Within LDA, P substituting for S in Ge2STe [Pm] (25% P) is found to have a calculated highest occupied to lowest unoccupied eigenvalue gap of 0.000 eV.

Substitutional bismuth on the selenium site (Bi_Se) (site 1 of 3) in ordered PbSn2S1.5Se1.5 [Pm] (substitution level 1/6) was studied in PBEsol, where its calculated highest occupied to lowest unoccupied eigenvalue gap equals 0.000 eV and its calculated widest band gap in the vicinity of the Fermi level equals 0.248 eV.

Within optB88-vdW, substitutional silver on the platinum site (Ag_Pt) in Na2Pt [Cmcm] (+1.5% biaxial strain in the (10-10) plane, 1/8 doping) is found to have a calculated highest occupied to lowest unoccupied eigenvalue gap of 0.000 eV.

Substitutional nitrogen on the oxygen site (N_O) (4-fold site) in Ba2SrSn3O9 [P-3m1] (substitution level 1/18) was studied in BLYP, where its calculated highest occupied to lowest unoccupied eigenvalue gap equals 0.000 eV.

Within HSE03, neutral antisite silicon on the tin sublattice (Si_Sn) (site 1 of 4) in Sn2SiGe3 [P3m1] (36-atom host supercell) (remark: doubtful: the step to a band edge, which was taken from another method's bands, may not hold here) is found to have a calculated highest occupied to lowest unoccupied eigenvalue gap of 0.000 eV.

Within r2SCAN+D3(BJ), substitutional antimony on the bismuth site (Sb_Bi) (next to 6 Se) in laitakarite (Bi4Se3) (substitution level 1/16) is found to have a calculated highest occupied to lowest unoccupied eigenvalue gap of 0.132 eV.

ordered In0.5Ga0.5As0.5Sb0.5 [P3m1] was studied in HSE06 (remark: doubtful: the step to a band edge, which was taken from another method's bands, may not hold here), where its calculated highest occupied to lowest unoccupied eigenvalue gap equals 0.000 eV.

A neutral Ga vacancy (site 2 of 3) in In4Ga3As4Sb3 [P1] (28-atom cell) was studied in PBEsol, where its calculated highest occupied to lowest unoccupied eigenvalue gap equals 0.000 eV.

A neutral indium vacancy defect (Vac_In) (site 2 of 2) in InGaAlN3 [P3m1] (36-atom host supercell) was studied in HSE06, where its calculated highest occupied to lowest unoccupied eigenvalue gap equals 0.568 eV, its total magnetization of the cell equals 2.998 Bohr magnetons and its maximum atom-resolved spin moment equals 0.545 Bohr magnetons.

Neutral antisite phosphorus on the gallium sublattice (P_Ga) (next to 3 As and 1 P) in Ga3P2As [P3m1] (24-atom host supercell) was studied in PBE+D3(BJ), where its calculated highest occupied to lowest unoccupied eigenvalue gap equals 0.000 eV.

V substituting for W in WMoSe2Te2 [P3m1] (1 in 4) was studied in LDA, where its calculated highest occupied to lowest unoccupied eigenvalue gap equals 0.000 eV.

Within PBE0@PBE, Na3BiO4 [P2/c] is found to have a calculated highest occupied to lowest unoccupied eigenvalue gap of 3.327 eV.

N substituting for O (site 2 of 4) in Ag2InGaO4 [P-6m2] (4.17% N) was studied in PBE+D3(BJ), where its calculated highest occupied to lowest unoccupied eigenvalue gap equals 0.000 eV.

A neutral silicon vacancy defect (Vac_Si) (site 2 of 5) in ordered Ge0.5Si2.5N4 [Pm] (28-atom host supercell) was studied in r2SCAN, where its calculated highest occupied to lowest unoccupied eigenvalue gap equals 0.000 eV.

LiCuAl10O16 [P2/m] was studied in r2SCAN, where its calculated highest occupied to lowest unoccupied eigenvalue gap equals 1.136 eV.

Within PBEsol, Hf substituting for Sc (site 1 of 2) in ScAlN2 [P-3m1] (1 in 12) is found to have a calculated highest occupied to lowest unoccupied eigenvalue gap of 0.000 eV.